DFT results

transition-state theory on HSE06-D3(BJ)//r2SCAN+rVV10 predicts that the reaction GaCH3(g) + H* → GaH(CH3)* (insertion in a surface bond) at a surface Sn atom next to Ge on H-covered Ge(001)-2×1 (2.56 nm² cell) (remark: not checked against measurements) has a log10 of the number of barrier crossings per second per free site from the gas at 1 Torr, 300 °C of 2.7, a log10 of the number of barrier crossings per second per free site from the gas at 1 Torr, 400 °C of 2.6, a log10 of the number of barrier crossings per second per free site from the gas at 1 Torr, 500 °C of 2.6, a log k (base 10, s⁻¹) referenced to the adsorbed state, T = 300 °C of 8.4, a log k (base 10, s⁻¹) referenced to the adsorbed state, T = 400 °C of 8.9 and a log k (base 10, s⁻¹) referenced to the adsorbed state, T = 500 °C of 9.3.
r2SCAN predicts that an O atom (bonded to 1 In, 2 Ga and 1 Zn; to 1 In and 2 Ga without the defect; 3.34 Å from the defect) at an O vacancy (charge +2; the missing O was bonded to 1 In, 1 Ga and 1 Zn; nearest metals Ga at 2.1 Å, Zn at 2.1 Å, In at 2.2 Å, Ga at 3.1 Å and Ga at 3.3 Å) in amorphous In-Ga-Zn oxide (In:Ga:Zn = 3:2:1) (remark: such values missed their lab check; a learned potential made the glass) has a ¹⁷O quadrupole coupling constant (C_Q) of 2.25 MHz and an asymmetry parameter η of the electric field gradient tensor of 0.87.
ωB97X-D3(BJ) predicts that gaseous Rh(C2H4)CpCl2 has a magnitude of the dipole moment of 7.85 D.
r2SCAN+rVV10//rev-vdW-DF2 gives the reaction HCOOH* → HCO* + OH* on Ir(111) precovered with 1.9 hfac per nm² (1.61 nm² cell, hfac: hexafluoroacetylacetonate) (remark: not checked against measurements; the layer rearranges into a higher form than its reference, and a lower one may exist) a reaction energy with each species adsorbed separately of -0.03 eV.
r2SCAN+rVV10 predicts that the reaction Ge-Ge + H2O → Ge-OH + H-Ge of one molecule with one Ge-Ge bond in vitreous GeSe (at the bond with the lowest transition state found) (remark: barely checked against measurements; a learned potential made the glass; probably about 0.2 eV too low, to judge by coupled cluster on molecules) has an activation energy E$_a$ from the lowest-energy pre-reaction state at the bond of 0.48 eV.
HSE06 on r2SCAN geometries predicts that an O atom (bonded to 4 In at 2.21 to 2.25 Å) in amorphous-phase In$_2$O$_3$ (defect-free, quenched sample 7) (remark: such values missed their lab check; a learned potential made the glass) has a ¹⁷O quadrupole coupling constant (C_Q) of 2.43 MHz.
r2SCAN gives Ni$_3$Si (#221) (L12 structure, in tension along [111], other stresses relaxed) (remark: past the first instability in r2SCAN) a shortest interatomic distance d(Ni–Ni) at the highest stress for pairs that were neighbours before straining of 2.38 Å, a maximum Ni-Ni distance at maximum stress among pairs that are neighbors at zero strain of 2.76 Å, a smallest nickel–silicon separation at maximum stress between atoms that were neighbours at zero strain of 2.38 Å and a maximum Ni–Si bond length at peak stress (bonds as defined in the unstrained crystal) of 2.76 Å.
r2SCAN-D4/SMD//B3LYP-D4 predicts that Ge(OH)$_3$-OH + H$_2$O$_2$ in water, Ge-O cleavage with the O-O bond of H$_2$O$_2$ preserved (3 further explicit waters, etchant at 1 mol/L, associative path) (remark: this method missed its lab check; the change with temperature is unreliable) has a log₁₀(k$_{TST}$/s⁻¹) per bond (80 °C, [etchant] = 1 M) of 5.6.
PBEsol gives the band of the C-H stretch of CH3 bonded to N (mixed with the symmetric C-H stretch of CH3 bonded to Si; the higher in wavenumber of 2 such; one mode per cell) at the reacting site after the step SiMe3(NMe2) → SiMe3* + NMe2* on W(110) with a (2×1) half-layer of O in threefold hollows (1.1 nm² cell) (remark: such values missed their lab check in r2SCAN+rVV10; the product may have lower forms) an ω$_{harm}$ of 2925 cm-1.
r2SCAN on PBEsol geometries predicts that antisite mixing between the sublattices of CoAl (#221) (long-range order parameter 0.00, where 1 is ordered and 0 random, begun with parallel moments) (remark: the lattice partly rebuilt itself on relaxing; a cell changed shape, which a film might not allow; this functional tends to overestimate metals' moments) has a magnetic moment magnitude averaged over atoms of 0.56 Bohr magnetons and a largest local magnetic moment magnitude of 1.80 Bohr magnetons.
RPBE on r2SCAN+rVV10 geometries gives a wurtzite Al$_{0.67}$Sc$_{0.33}$N(0001) thin-film capacitor with its top and bottom Pt(111) electrodes shorted together (8 cation planes thick, ordered alloy with zigzag chains of the rarer cation, fcc Pt strained to fit the film, abrupt single-domain model, with Mo in place of the metal of the electrode's first plane at its top interface, polarized away from the top interface) (remark: the same calculation in HSE06 missed its lab check; an electrode reconstructed) a φ$_{Bn}$ at the interface where P points from the electrode into the film of 0.68 eV, an electron Schottky barrier height with polarization pointing toward the interface of 2.05 eV, a hole Schottky barrier height with polarization pointing away from the interface of 2.40 eV and a hole SBH at the interface on the head side of the polarization vector of 1.02 eV.
PBEsol + Landauer transport predicts that Mn-for-Si substitution at the (111) twin boundary of MnP-structure NiSi (2.63 solute atoms per nm²) (remark: the same calculation in r2SCAN missed its lab check on pure metals' clean boundaries; the solute hardly binds there; the solute's site lies off the boundary plane; the solute changed the boundary's structure; what a magnetic solute adds depends strongly on the functional; may not be converged) has a spin-up channel area-specific resistance of 3.40 fΩ m² and a spin-down RA product of 3.66 fΩ m².
PBEsol predicts that the band of the bend of CH bonded to two C (mixed with the C-C stretch of CH bonded to two C; the 2nd highest in wavenumber of 9 such; one mode per cell) at the reacting site after the step OH* + aniline → NHPh* + H2O on hydroxylated monoclinic HfO2(-111), with 2.3 terminal OH and 2.3 bridging OH per nm² (1.3 nm² cell) (remark: such values missed their lab check in r2SCAN+rVV10; the product may have lower forms) has an ω$_{harm}$ of 1435 cm-1.
r2SCAN predicts that interstitial F in zinc-blende AlAs (F-43m) (charge -1) has a F–As distance (2nd to 5th nearest As atoms) of 2.93 Å, a radial force constant k$_r$ between F and each of the 2nd to 5th closest neighbouring As atoms of 2.1 eV/Å², a F–As distance (6th nearest As atom) of 3.13 Å and a k$_{stretch}$(F–As) for the 6th nearest As of 1.0 eV/Å².
HSE06 gives Gd substituting for Zn in MgZnSe$_2$ (#115) (an ordered alloy, with the pure elements as reservoirs) (remark: the guest's 4f shell is frozen; not checked against measurements) a formation energy for E$_F$ in the middle of the band gap of -1.93 eV, a lowest-formation-energy charge state at midgap of 1 e and a charge-state +1 formation energy (E$_F$ at the VB maximum) of -3.40 eV.
RPBE ΔSCF on r2SCAN+rVV10 geometries predicts that a Cl atom (bonded to 4 Cu of the surface) of reacted HCl (split into Cl (on Cu) and H (on Cu)) on clean Cu(100) (coverage 0.99 per nm²) (remark: not checked against measurements; other products may be lower) has a BE(Cl 2p3/2) + Φ(adsorbate-free surface) − BE(Cl 2p3/2, Cl bonded to H in HCl gas) of -4.28 eV.
HSE06 on r2SCAN geometries gives an extra Ir atom in porous organosilicate glass (SiCOH) with two methyl groups to three Si (charge 0, mean over cells) (remark: not checked against measurements; the glass is a bond-switching model; a saddle is unconfirmed) a migration barrier over 10 Å from the lowest-energy site of 2.01 eV.
HSE06 predicts that interstitial O near the interface of amorphous HfO2 on amorphous Al2O3 (1.5 Å into the amorphous Al2O3 from interface 1, bonded to 2 O at charge +2, bonded to 2 Al + 1 Hf at charge -2) (remark: one site in one model; shallow levels aren't counted) has an equilibrium charge state for E$_F$ = E$_{VBM}$ of a-HfO$_2$ of 2 e and a thermodynamically stable charge state for E$_F$ at the a-HfO$_2$ CBM of -2 e.
ωB97X-D3(BJ) gives gaseous Y(OH)(OiPr)2⁺ (doublet, cation of: hydroxodiisopropoxoyttrium) a zero-point vibrational energy of 5.652 eV.
r2SCAN+rVV10 gives one H2 molecule in vitreous LaAlO$_3$ (at one cell's bottleneck, in a ring of 2 Al, 4 La and 6 O atoms, centred 1.61 Å from the nearest atom of the undisturbed glass, closest contact H to O 1.61 Å, at the transition state) (remark: a learned potential made the glass; bonds of the glass change; for the intact gas, which may also react with the glass) a molecular Bader charge of -0.06 e, a molecular bond length d of 0.783 Å, a largest shift in position of a host atom of 0.63 Å and a glass deformation energy E$_{def}$ of 0.80 eV.
HSE06 predicts that Sb substituting for La in hexagonal La$_2$O$_3$ (#164) (charge +1, spin 1/2, about C3v symmetry, nucleus: La with 7 O at 2.34 to 2.66 Å, 3.65 Å from the atom with the most spin, mean of 3 alike) (remark: this charge is never the stable one; the isotropic part lacks core polarization) has a smallest-magnitude principal value of the ¹³⁹La hyperfine tensor of 6.70 MHz, a ¹³⁹La A-tensor principal component (intermediate in magnitude) of 7.11 MHz and a largest-magnitude principal value of the ¹³⁹La hyperfine tensor of 9.54 MHz.
r2SCAN gives V_O+2H near the interface of a-HfO$_2$ on a-SiO$_2$ (model 2) (0.3 Å into the amorphous HfO2 from interface 1) (remark: one site in one model; a metastable level in HSE06; the same calculation in HSE06 missed its lab check) a thermodynamic charge-state transition energy (+1/0) measured from the valence band top of amorphous HfO$_2$ of 0.94 eV.
r2SCAN predicts that Ga-site-doped GaAs (F-43m) with 3.4×10²⁰ B atoms per cm³ (1.56% of that sublattice) (periodic array of neutral dopants, at the undoped r2SCAN lattice) (remark: not checked against measurements) has a calculated band gap change due to dopant-induced lattice strain alone of 0.058 eV.
r2SCAN+rVV10//rev-vdW-DF2 gives the reaction H2* → 2 H* on Al-terminated Al3Ti(110) precovered with 21.4 H per nm² (1.4 nm² cell) (remark: not checked against measurements; the surface itself rearranges) a reaction energy with each species adsorbed separately of 0.26 eV.